Simulation summary

DFT (r2SCAN) predicts that Hf replacing Mg in spinel MgV₂O₄ (1 in 4) (remark: not the ground state) has a DOS near EF (about ±0.4 eV) of 0.292 states/eV per atom, a spin polarisation of the electronic states near the Fermi level of 99.71 %, a net magnetic moment of the simulation cell (spin only) of 18 μ_B and a largest atomic spin magnetic moment of 2.136 μ_B.
DFT-PBEsol predicts that Ni substituting for Al in MoRu3Al2 in P4/mmm (1 in 8) has a DOS near EF (about ±0.4 eV) of 0.737 states/eV per atom.
DFT (r2SCAN) predicts that Nb replacing Ti in HfZrTiNi₄As₄ in Pm, monoclinic (1 in 4) has a DOS near EF (about ±0.4 eV) of 0.393 states/eV per atom.
DFT-PBEsol predicts that Ag substituting for Mg (next to 2 Al, 2 In and 8 Mg) in Mg6InAl in P4/mmm (8.33% Ag) has a DOS near EF (about ±0.4 eV) of 0.429 states/eV per atom.
DFT (LDA) predicts that substitutional Ga in hcp Ru in P6₃/mmc, hexagonal (1 in 36) has a DOS near EF (about ±0.4 eV) of 0.838 states/eV per atom.
DFT (r2SCAN) gives neutral interstitial Rh in Mg₃Ir₂RhSn₃ in P-62m, hexagonal (27-atom cell) a DOS near EF (about ±0.4 eV) of 0.434 states/eV per atom.
hybrid DFT (HSE06) predicts that a neutral Zr monovacancy (14-fold site) in Zr₆FeBi₂ in P31m, trigonal (27-atom cell) has a DOS near EF (about ±0.4 eV) of 0.612 states/eV per atom.
DFT-PBEsol gives Al replacing Zn in Sc₃Cu₂Zn₃ in P-62m, hexagonal (1 in 9) a DOS near EF (about ±0.4 eV) of 0.785 states/eV per atom.
r²SCAN+SOC gives CaZnSn in Pnma a DOS near EF (about ±0.4 eV) of 0.216 states/eV per atom.
DFT (r2SCAN) gives a neutral Ag monovacancy (next to 2 Ag, 3 Hf and 6 Zn) in HfAgZn in P-62m, hexagonal (27-atom cell) a DOS near EF (about ±0.4 eV) of 0.620 states/eV per atom.
DFT (r2SCAN) gives Sn substituting for Pd in δ-Pd2Al3 in P-3m1 (1 in 18) a DOS near EF (about ±0.4 eV) of 0.201 states/eV per atom.
HSEsol gives neutral antisite Al on the Pt sublattice in Ti₂PtNiAl₂ in P-6m2, hexagonal (36-atom cell) a DOS near EF (about ±0.4 eV) of 0.529 states/eV per atom.